| compound | symmetry | theory | result |
|---|---|---|---|
| Bi2Ga4O9 | Pbam | r²SCAN+rVV10 | shear modulus of elasticity 58 GPa; Young's modulus of elasticity 148 GPa |
| Ti₇Cd₂Ga₂B₈ | Pmn2₁ | DFT-r2SCAN | calculated density 5.62 g cm⁻³; energy relative to competing phases 85 meV per atom; cohesive energy 5.50 eV per atom; D(E_F) 0.42 per eV per atom |